First-principles data

| Compound | Space group | Case | Theory | Remark | Result |
|---|---|---|---|---|---|
| F1 O5 Se1 Sr1 V1 | Pbca, no. 61 | substitutional Li on the Sr site, defect formation energy minimized over growth conditions | r2SCAN with HSE06 band edges | further charges may be stable | ΔHf (EF = E_VBM + Eg/2) 1.18 eV |
| Bi5 La3 Mg1 | P6_3/mcm, no. 193 | (0001) face, terminated by a half layer of MgBi2 over La3Bi3 | r2SCAN+rVV10 | - | work function Φ 3.9 eV |
| AgSnO(AsO4) | C2/c | As on Sn's site, in equilibrium with the phases into which the crystal would decompose | r2SCAN with HSE06 band edges | further charges may be stable | formation energy E_f of the defect with charge +1 for a Fermi level at the top of the valence band -0.40 eV; formation energy E_f of the defect with charge -1 for a Fermi level at the top of the valence band 3.42 eV |
| Cu2 In1 O4 Sc1 | P-3m1, no. 164 | - | r2SCAN with HSE06 band edges | - | p-type pinning energy E_pin(p) − E_VBM -0.26 eV; n-type doping limit (E_CBM − EF) 0.38 eV |
| ordered Hf0.5Zr0.5O2 | Pc, no. 7 | substitutional Al on the Hf site neighboring H in an interstitial position, ordered alloy | PBE0 | - | (+/0) level relative to the valence band maximum 0.90 eV; (0/2−) level relative to the valence band maximum 4.79 eV |
| Mn5Si3-type pentavanadium trisilicide | - | (0001) face, terminated by a half layer of V over V3Si3 | r²SCAN | - | half the trace of the surface stress tensor (tensile positive) 2.6 N/m |
| MgZn2-type ZrOs2 | - | (10-10) face, terminated by Zr2Os over 2 Os | r²SCAN | - | change in distance of the outermost Zr atoms from the slab midplane on relaxation -0.10 Å; change in distance of the outermost Os atoms from the slab midplane on relaxation -0.04 Å |
| SrMg2Sb2 | P-3m1 | O on Sb's site | r2SCAN+rVV10 with HSE06 band edges | - | number of unpaired spins in charge state +1 0.00; number of unpaired spins in charge state 0 1; number of unpaired spins in charge state -1 0.00 |
| C14H14MnN2O5S2 | C2/c | (001) surface, ending in H (out of CHS) over half a plane of H, CS (out of CHS), H, C, 2 C, O, CH, C, HO, C, N, H, H, MnO, H, H, N, C, HO, C, CH, O, 2 C, C, H and CHS, from the bulk band edges | HSE | - | CBM depth below vacuum 1.9 eV |
| Be2 Se3 Zn1 | Cc, no. 9 | vacant Zn site, defect formation energy minimized over growth conditions | r2SCAN with HSE06 band edges | - | ΔHf (EF = E_VBM + Eg/2) 0.36 eV |
| Ca3 O7 Zr2 | Cmcm, no. 63 | (110) face, terminated by Ca over ZrO4, from the bulk band edges | HSE | - | CBM depth below vacuum 0.2 eV |
| O5 Pd1 Sr2 Zn1 | Cmc2_1, no. 36 | substitutional Al on the Zn site | HSE | - | (+/0) level relative to the valence band maximum 1.42 eV; (+/0) level's depth below the conduction band minimum 0.50 eV |
| B2 ZrPd | - | (111) face, terminated by a half layer of Zr over Pd | r²SCAN | - | work function Φ 3.2 eV |
| Ba6PdP | C2/m | - | r2SCAN+rVV10 | - | theoretical single-layer band gap 0.00 eV |
| monoclinic ZrO2 | P21/c | C on O's site next to Ta on Zr's site | HSE | the host may rearrange around C_O–Ta_Zr(+7); C_O–Ta_Zr(+7) may not be converged | metastable (7+/6+) level relative to the valence band maximum 2.81 eV; metastable (7+/6+) level's depth below the conduction band minimum 2.40 eV |
| F1 Mg2 N1 | I4_1/amd, no. 141 | vacant N site | DD-RSH-CAM | further charges may be stable | (3+/2+) level relative to the valence band maximum 1.58 eV; (3+/2+) level's depth below the conduction band minimum 3.31 eV; (2+/+) level relative to the valence band maximum 2.00 eV; (2+/+) level's depth below the conduction band minimum 2.88 eV; (+/0) level relative to the valence band maximum 4.84 eV; (+/0) level's depth below the conduction band minimum 0.04 eV |